Computed values

| Formula | Symmetry | System | Method | Result |
|---|---|---|---|---|
| CN2Nb2V | I4/mmm, tetragonal | (001)-oriented surface, 20.0 Å thick film | DFT (PBE) | average nearest-neighbour interatomic distance 2.089 Å; film thickness t from the outermost nuclear positions 17.79 Å; shortest interatomic distance 1.977 Å |
| BiSb3SeTe5 | Cm | - | PET-OMAD-S (machine-learned potential) | volume 31.0 Å^3/atom |